Calculations on isolated cobalt atom on a free-standing hexagonal BN monolayer with a quadruple vacancy, formed by removing one N atom and the three atoms bonded to it (as adsorbed, periodic sheet model with 68 atoms) with HSE06+rVV10 on r²SCAN+rVV10 geometries yield a top filled electronic level, measured from the vacuum level on the side where the atom sits of -6.53 eV and an energy of the lowest unoccupied state referenced to the atom-side vacuum level of -4.68 eV.
With r²SCAN+rVV10, we obtain for single Bi atom on a freestanding h-BN sheet, one layer thick, with a divacancy (as adsorbed, periodic sheet model with 70 atoms) a top filled electronic level, measured from the vacuum level on the side where the atom sits of -4.23 eV and an energy of the lowest unoccupied state referenced to the atom-side vacuum level of -3.09 eV.
Calculations on one Na atom on free-standing 1H-MoS2 single layer with one column of S (upper and lower) substituted by O (as adsorbed, periodic sheet model with 81 atoms) with HSE06+rVV10 on r²SCAN+rVV10 geometries (remark: the spin state depends on the k-mesh) yield a top filled electronic level, measured from the vacuum level on the side where the atom sits of -4.00 eV and an energy of the lowest unoccupied state referenced to the atom-side vacuum level of -3.69 eV.
Calculations on one ruthenium atom on an unsupported 1H-MoS2 monolayer with two neighbouring sulfur vacancies on the upper side (adsorbed from above, 79-atom sheet supercell) with HSE06+rVV10 on r²SCAN+rVV10 geometries yield a top filled electronic level, measured from the vacuum level on the side where the atom sits of -5.77 eV and an energy of the lowest unoccupied state referenced to the atom-side vacuum level of -4.53 eV.
With HSE06+rVV10 on r²SCAN+rVV10 geometries, we obtain for one Cs atom on free-standing monolayer 1T-PtSe2 with one Se vacancy in the upper face (where it lands from above, in a periodic sheet of 47 atoms) a top filled electronic level, measured from the vacuum level on the side where the atom sits of -4.55 eV and an energy of the lowest unoccupied state referenced to the atom-side vacuum level of -3.73 eV.
Calculations on one Ir atom on free-standing monolayer 1H-MoS2 with a 21.8° tilt boundary of pentagons and heptagons, with Mo-Mo bonds (where it lands, in a periodic sheet of 120 atoms) with r²SCAN+rVV10 (remark: the cell has a second, opposite boundary; the spin state depends on the k-mesh) yield a top filled electronic level, measured from the vacuum level on the side where the atom sits of -5.42 eV and an energy of the lowest unoccupied state referenced to the atom-side vacuum level of -5.24 eV.
With r²SCAN+rVV10, we obtain for one copper atom on free-standing monolayer 1H-MoSe2 with a vacancy of one molybdenum and three of its selenium neighbours (cut from the upper face) (adsorbed from above, 77-atom sheet supercell) a top filled electronic level, measured from the vacuum level on the side where the atom sits of -5.34 eV and an energy of the lowest unoccupied state referenced to the atom-side vacuum level of -4.98 eV.
With HSE06+rVV10 on r²SCAN+rVV10 geometries, we obtain for Co single atom + V_S(top) + V_S(bottom), nearest pair, in free-standing 1T-SnS2 monolayer (as adsorbed, periodic sheet model with 46 atoms) a top filled electronic level, measured from the vacuum level on the side where the atom sits of -6.11 eV and an energy of the lowest unoccupied state referenced to the atom-side vacuum level of -4.96 eV.
Calculations on single Mo atom on suspended h-BN monolayer with a tetravacancy centred on one N whose 6 edge atoms are each terminated by one H (as adsorbed, periodic sheet model with 74 atoms) with HSE06+rVV10 on r²SCAN+rVV10 geometries yield a top filled electronic level, measured from the vacuum level on the side where the atom sits of -4.81 eV and an energy of the lowest unoccupied state referenced to the atom-side vacuum level of -2.14 eV.
Calculations on one Ir atom on free-standing monolayer 1H-MoSe2 with a vacancy of one Mo and all its six Se neighbours (where it lands, in a periodic sheet of 74 atoms) with r²SCAN+rVV10 yield a top filled electronic level, measured from the vacuum level on the side where the atom sits of -5.39 eV and an energy of the lowest unoccupied state referenced to the atom-side vacuum level of -5.10 eV.
Calculations on single Mg atom on freestanding pristine monolayer 1T-HfS2 (as adsorbed, periodic sheet model with 48 atoms) with HSE06+rVV10 on r²SCAN+rVV10 geometries (remark: the spin state depends on the k-mesh) yield a top filled electronic level, measured from the vacuum level on the side where the atom sits of -4.51 eV and an energy of the lowest unoccupied state referenced to the atom-side vacuum level of -4.26 eV.
Calculations on K single atom + V_S(top) in free-standing 1H-MoS2 monolayer (adsorbed from above, 80-atom sheet supercell) with r²SCAN+rVV10 yield a top filled electronic level, measured from the vacuum level on the side where the atom sits of -4.62 eV and an energy of the lowest unoccupied state referenced to the atom-side vacuum level of -4.05 eV.
With r²SCAN+rVV10, we obtain for one bismuth atom on free-standing monolayer 1H-WSe2 with a vacancy of one tungsten and three of its selenium neighbours (cut from the upper face) (adsorbed from above, 77-atom sheet supercell) a top filled electronic level, measured from the vacuum level on the side where the atom sits of -4.90 eV and an energy of the lowest unoccupied state referenced to the atom-side vacuum level of -4.52 eV.
With r²SCAN+rVV10, we obtain for free-standing pristine monolayer GaS an energy of the highest occupied state referenced to the vacuum level of -6.58 eV and a lowest unoccupied level relative to vacuum of -3.68 eV.
Calculations on single Re atom on freestanding pristine monolayer 1T-HfS2 (as adsorbed, periodic sheet model with 48 atoms) with HSE06+rVV10 on r²SCAN+rVV10 geometries yield a top filled electronic level, measured from the vacuum level on the side where the atom sits of -5.76 eV and an energy of the lowest unoccupied state referenced to the atom-side vacuum level of -4.85 eV.
Calculations on Cr single atom on freestanding 1H-MoS2 (monolayer) with a 21.8° tilt grain boundary of 5-7 dislocation cores and Mo-Mo bonds (as adsorbed, periodic sheet model with 120 atoms) with HSE06+rVV10 on r²SCAN+rVV10 geometries (remark: the cell has a second, opposite boundary) yield a top filled electronic level, measured from the vacuum level on the side where the atom sits of -5.72 eV and an energy of the lowest unoccupied state referenced to the atom-side vacuum level of -5.01 eV.
Calculations on an Rh adatom on a free-standing 1H-MoS2 monolayer with a single top-side S vacancy, biaxially stretched by 2% (adsorbed from above, 80-atom sheet supercell) with r²SCAN+rVV10 yield a top filled electronic level, measured from the vacuum level on the side where the atom sits of -5.77 eV and an energy of the lowest unoccupied state referenced to the atom-side vacuum level of -5.25 eV.
With r²SCAN+rVV10, we obtain for single Fe atom on a freestanding h-BN sheet, one layer thick, with a divacancy (as adsorbed, periodic sheet model with 70 atoms) a top filled electronic level, measured from the vacuum level on the side where the atom sits of -5.16 eV and an energy of the lowest unoccupied state referenced to the atom-side vacuum level of -3.74 eV.
Calculations on individual Ta atom on a free-standing 1H-WS2 membrane with a hole of one W atom and the six S atoms bonded to it (as adsorbed, periodic sheet model with 74 atoms) with r²SCAN+rVV10 yield a top filled electronic level, measured from the vacuum level on the side where the atom sits of -5.73 eV and an energy of the lowest unoccupied state referenced to the atom-side vacuum level of -5.27 eV.
Calculations on single rhenium adatom on suspended monolayer GaS without defects (as adsorbed, periodic sheet model with 64 atoms) with r²SCAN+rVV10 yield a top filled electronic level, measured from the vacuum level on the side where the atom sits of -4.30 eV and an energy of the lowest unoccupied state referenced to the atom-side vacuum level of -3.76 eV.
With r²SCAN+rVV10, we obtain for Ti adatom on a free-standing 1H-MoSe2 monolayer with a V_Se2 column vacancy (top and bottom Se of the same column missing) (as adsorbed, periodic sheet model with 79 atoms) a top filled electronic level, measured from the vacuum level on the side where the atom sits of -5.19 eV and an energy of the lowest unoccupied state referenced to the atom-side vacuum level of -4.13 eV.
Calculations on free-standing monolayer 1H-MoS2 with two neighbouring S vacancies in the upper face (simulation cell: periodic layer of 79 atoms) with r²SCAN+rVV10 yield a highest filled level relative to the vacuum (upper face) of -6.02 eV and a lowest empty level relative to the vacuum (upper face) of -4.98 eV.
Calculations on single Nb atom on freestanding pristine monolayer 1T-ZrS2 (as adsorbed, periodic sheet model with 48 atoms) with r²SCAN+rVV10 yield a top filled electronic level, measured from the vacuum level on the side where the atom sits of -5.40 eV and an energy of the lowest unoccupied state referenced to the atom-side vacuum level of -5.01 eV.
Calculations on one Mo atom on free-standing 1H-MoS2 single layer with one column of S (upper and lower) substituted by O (as adsorbed, periodic sheet model with 81 atoms) with r²SCAN+rVV10 yield a top filled electronic level, measured from the vacuum level on the side where the atom sits of -4.88 eV and an energy of the lowest unoccupied state referenced to the atom-side vacuum level of -4.16 eV.
Calculations on one Ni atom on free-standing monolayer h-BN with a six-atom hole (one ring) (where it lands, in a periodic sheet of 66 atoms) with HSE06+rVV10 on r²SCAN+rVV10 geometries yield a top filled electronic level, measured from the vacuum level on the side where the atom sits of -5.32 eV and an energy of the lowest unoccupied state referenced to the atom-side vacuum level of -2.83 eV.
With r²SCAN+rVV10, we obtain for one Ni atom on free-standing monolayer 1H-WS2 with two S vacancies, one in each face and as close as they can be (where it lands, in a periodic sheet of 79 atoms) a top filled electronic level, measured from the vacuum level on the side where the atom sits of -5.68 eV and an energy of the lowest unoccupied state referenced to the atom-side vacuum level of -4.29 eV.
With r²SCAN+rVV10, we obtain for one Al atom on free-standing monolayer 1T-PtSe2 with one Pt vacancy (where it lands from above, in a periodic sheet of 47 atoms) a top filled electronic level, measured from the vacuum level on the side where the atom sits of -4.87 eV and an energy of the lowest unoccupied state referenced to the atom-side vacuum level of -4.59 eV.
With HSE06+rVV10 on r²SCAN+rVV10 geometries, we obtain for one W atom on a free-standing trigonal-prismatic (1H) MoSe2 monolayer with two adjacent Se top-bottom pairs missing (as adsorbed, periodic sheet model with 77 atoms) a top filled electronic level, measured from the vacuum level on the side where the atom sits of -5.33 eV and an energy of the lowest unoccupied state referenced to the atom-side vacuum level of -4.52 eV.
Calculations on one Li atom on free-standing monolayer 1H-WSe2 with two neighbouring empty Se columns (where it lands, in a periodic sheet of 77 atoms) with r²SCAN+rVV10 yield a top filled electronic level, measured from the vacuum level on the side where the atom sits of -4.77 eV and an energy of the lowest unoccupied state referenced to the atom-side vacuum level of -4.22 eV.
With r²SCAN+rVV10, we obtain for single Nb atom on a freestanding h-BN sheet, one layer thick, with a divacancy (as adsorbed, periodic sheet model with 70 atoms) a top filled electronic level, measured from the vacuum level on the side where the atom sits of -4.15 eV and an energy of the lowest unoccupied state referenced to the atom-side vacuum level of -2.80 eV.
With r²SCAN+rVV10, we obtain for isolated platinum atom on a free-standing hexagonal BN monolayer with a quadruple vacancy, formed by removing one B atom and the three atoms bonded to it (as adsorbed, periodic sheet model with 68 atoms) a top filled electronic level, measured from the vacuum level on the side where the atom sits of -5.15 eV and an energy of the lowest unoccupied state referenced to the atom-side vacuum level of -2.11 eV.
With r²SCAN+rVV10, we obtain for one Hf atom on a perfect, vacancy-free 1H-MoTe2 ML sheet (freestanding) (as adsorbed, periodic sheet model with 63 atoms) a top filled electronic level, measured from the vacuum level on the side where the atom sits of -4.06 eV and an energy of the lowest unoccupied state referenced to the atom-side vacuum level of -3.73 eV.